Calculated properties

formula & symmetry & method & result \\
\hline
Ge$_5$B$_2$O$_7$Te$_6$ & C2, no. 5 & DFT-PBE & enthalpy of formation -1.0 eV/atom \\
potassium metasilicate & Cmcm, no. 63 & hybrid DFT (HSE06) & theoretical energy gap 5.6 eV \\